First-principles data

According to DFT-r2SCAN, Hf₃Zr₂In₃ (Pmmm) has an EFG V_zz (Zr) of -4.19 ×10²¹ V/m², a η_Q(Zr) of 0.20, a magnitude of e²qQ/h at the Zr site of 17.8 MHz and a highest zero-field quadrupole resonance frequency of the Zr nuclei of 5.31 MHz.
At the DFT-r2SCAN level, CsAlF4 (P-62m) shows an EFG V_zz (Cs) of -4.15 ×10²¹ V/m², a η_Q(Cs) of 0.91, a magnitude of e²qQ/h at the Cs site of 0.344 MHz, a highest zero-field quadrupole resonance frequency of the Cs nuclei of 0.067 MHz, an EFG V_zz (Al) of 1.83 ×10²¹ V/m² and a η_Q(Al) of 0.23.
According to r2SCAN+rVV10, C₁₂H₁₀CuN₁₂ (P1̄) has an EFG V_zz (Cu) of -9.17 ×10²¹ V/m², a η_Q(Cu) of 0.29, a magnitude of e²qQ/h at the Cu site of 48.8 MHz and a highest zero-field quadrupole resonance frequency of the Cu nuclei of 24.7 MHz.
According to r2SCAN+rVV10, (C₆H₁₂N₁₀)Cl₂ (P1̄) has an EFG V_zz (Cl) of -2.19 ×10²¹ V/m², a η_Q(Cl) of 0.90, a magnitude of e²qQ/h at the Cl site of 4.32 MHz and a highest zero-field quadrupole resonance frequency of the Cl nuclei of 2.44 MHz.